DFT results

Compound & Space group & System & Method & Calculated smallest direct gap [eV] \\
\hline
ordered In$_{0.75}$Al$_{0.25}$As & No. 156 & (11-20) surface, slab thickness = 8.4 Å & optPBE-vdW & 1.181 \\